Calculated properties

| formula | space group | functional | electronic dielectric permittivity εel (r2SCAN meta-GGA) |
|---|---|---|---|
| BeCo₂O₄ | Pnma, No. 62 | r2SCAN meta-GGA | 8.10 |
| NiSiSe | Pca2₁, No. 29 | r2SCAN meta-GGA | 23.85 |
| SbS₂ | C2/m, No. 12 | r2SCAN meta-GGA | 10.68 |
| LiVMoO₆ | R3, No. 146 | r2SCAN meta-GGA | 5.53 |